Simulation summary

PBEsol predicts that the band of the wag of SbH2 bonded to Ge (one mode per cell) at the reacting site after the step SbH3(g) → SbH2* + H* (at the two atoms of one dimer (bare Ge and bare Ge)) on Si(001)-2×1 with adsorbed H on all spectator sites (slab model with a cell area of 2.4 nm²) (remark: not checked against measurements; the product may have lower forms; rough, from few k-points) has an infrared intensity per cell, sum of the two in-plane polarizations of 49 km/mol. PBEsol gives the band of the bend of OH bonded to Si (one mode per cell) at the reacting site after the step O-H* + RuCp2 → O-Ru(C5H5)* + CpH on α-cristobalite SiO2(101) with 4.9 single silanols per nm² (1.6 nm² cell) (remark: not checked against measurements; the product may have lower forms; rough, from few k-points) an infrared intensity per cell, sum of the two in-plane polarizations of 23 km/mol.